Simulation summary

Q: What does HSE06@PBE give for the (110) surface of Na2S (sodium sulfide) [Fm-3m] (film 20.3 angstroms in thickness)?
A: The E_vac − E_CBM is 2.00 eV.

Q: What does PBEsol give for ScAlN2 (scandium aluminum nitride) [P3m1]?
A: The formation energy from the elements is -1.55 eV/atom.

Q: What does PBE+D3(BJ) give for a substitutional N impurity at the O site (next to 3 Sn) in HfSnO4 (hafnium tin oxide) [P-3m1] (1/16 substitution)?
A: The total magnetization of the cell is 0.999 Bohr magnetons.

In the lab, AlAs (F-43m) shows an electron affinity of 3.5 eV (300 K).
Task: estimate the PBEsol+D3(BJ) result for the (110) surface of B3 AlAs (film 12.2 angstroms in thickness).
Answer: E_vac − E_CBM 4.28 eV

Task: estimate the LDA (VWN) result for the (110) surface of β-Sn [I41/amd] (6.3 Å film) (remark: doubtful).
Answer: density of states within about 0.2 eV of the Fermi energy 0.974 states/eV per atom

Task: estimate the MACE-MPA-0+D3(BJ) (machine-learned potential) result for LuSbO3 [R-3].
Answer: volume 15.3 Å3/atom

Task: estimate the PBE result for the (010) surface of IrMoO5 [Amm2] (3.9 Å film).
Answer: density of states within about 0.2 eV of the Fermi energy 0.250 states/eV per atom

Q: What does PBEsol give for the (10-10) surface of Cs2MgCdBr6 (cesium magnesium cadmium bromide) [P-3m1] (film 6.6 angstroms in thickness)?
A: The calculated smallest direct gap is 3.517 eV.

Q: What does PBE give for a neutral Ag vacancy in intermetallic AgCuAl2 [P2/m] (supercell size: 32 atoms)?
A: The density of states within about 0.4 eV of the Fermi energy is 0.361 states/eV per atom.

Task: estimate the PET-MAD-S 1.6 (machine-learned potential) result for a substitutional Al impurity at the Sn site in SnMg2PCl3 [P4/mmm] (1/4 substitution).
Answer: substitutional energy -1.22 eV

Task: estimate the PBEsol+D3(BJ) result for the (010) surface of Cd2ZnS2Se [Imm2] (6.1 Å film).
Answer: E_vac − E_VBM 5.57 eV

Task: estimate the PW91 result for the (11-20) surface of ScAlO3 [R3c] (10.1 Å film).
Answer: E_vac − E_VBM 6.69 eV

Task: estimate the PBEsol result for a substitutional Sb impurity at the Ge site (site 2 of 6) in Sn2Ge3Si3 [P1] (1/12 substitution).
Answer: a-axis lattice constant 4.121 Å, unit-cell parameter b 7.163 Å, unit-cell edge length c 13.64 Å, ⟨d⟩ from the doped site to its 4 NNs 2.722 Å and change in average atomic volume 1.698 %

Q: What does HSE06@PBE give for the (11-20) surface of Cd2MgS2Se [P3m1] (film 6.3 angstroms in thickness)?
A: The E_vac − E_CBM is 3.73 eV.

Q: What does r2SCAN give for a neutral Ag vacancy in BaAgAs [P63/mmc] (24-atom cell, from the pure elements)?
A: The E_f is 0.60 eV.

Q: What does PBE give for the (10-10) surface of D019 Co3Mo (film 4.4 angstroms in thickness)?
A: The work function Φ is 4.61 eV.

Task: estimate the r2SCAN result for the (111) surface of intermetallic AgSn2 [Fm-3m] (film 15.7 angstroms in thickness).
Answer: work function Φ 4.27 eV

Q: What does SevenNet-l3i5 (machine-learned potential) give for GaAl4As5 (gallium aluminum arsenide) [R3m]?
A: The volume is 23.7 Å3/atom.

Q: What does PBE give for a neutral P antisite on the Au site in Sr2AgAuP2 (strontium silver gold phosphide) [P-6m2] (relative to the pure elements, supercell of 24 atoms)?
A: The E_f is 1.32 eV.

Q: What does LDA give for Ti4VCrC4 (titanium vanadium chromium carbide) [P-1]?
A: The density of states within about 0.4 eV of the Fermi energy is 0.550 states/eV per atom.

Task: estimate the HSE06 result for PbCdI4 (lead cadmium iodide) [P2/m].
Answer: calculated VBM–CBM gap 2.93 eV

Q: What does r2SCAN give for the (11-20) surface of intermetallic IrAl3 [R-3m] (film 8.6 angstroms in thickness)?
A: The nearest-neighbor distance averaged over all atoms is 2.567 Å, the film thickness (nucleus to nucleus) is 7.193 Å and the minimum distance between any two atoms is 2.439 Å.

Task: estimate the r2SCAN+D3(BJ) result for a substitutional Cl impurity at the Se site (site 4 of 5) in Pt3TeSe5 [P3m1] (with 5% chlorine).
Answer: density of states within about 0.4 eV of the Fermi energy 0.289 states/eV per atom

Q: What does PET-OMAD-S (machine-learned potential) give for the (100) surface of Li3Cl2I [I4/mmm] (7.8 Å film)?
A: The surface formation energy is 0.16 J m-2.